First-principles data

ZnYPS (R-3m, no. 166) | r2SCAN+rVV10 | rigidity modulus: 24.3 GPa | Young's modulus: 61.8 GPa | Poisson's ratio σ: 0.27 | theoretical density: 4.15 g cm⁻³ | inverse volume compressibility: 37.3 GPa | universal anisotropy index (5G_V/GR + KV/KR − 6): 2.5
ZnMg2O3 (Cmc2_1, no. 36) | r²SCAN | rigidity modulus: 47.4 GPa | Young's modulus: 127 GPa | Poisson's ratio σ: 0.34 | theoretical density: 3.80 g cm⁻³ | inverse volume compressibility: 132 GPa | universal anisotropy index (5G_V/GR + KV/KR − 6): 0.05
AlCu5 (Cmmm, no. 65) | r²SCAN | rigidity modulus: 53.3 GPa | Young's modulus: 143 GPa | Poisson's ratio σ: 0.35 | theoretical density: 8.04 g cm⁻³ | inverse volume compressibility: 155 GPa | universal anisotropy index (5G_V/GR + KV/KR − 6): 3.3
OsZnBa2O6 (Fm-3m, no. 225) | r²SCAN | rigidity modulus: 61.5 GPa | Young's modulus: 161 GPa | Poisson's ratio σ: 0.31 | theoretical density: 7.85 g cm⁻³ | inverse volume compressibility: 144 GPa | universal anisotropy index (5G_V/GR + KV/KR − 6): 0.85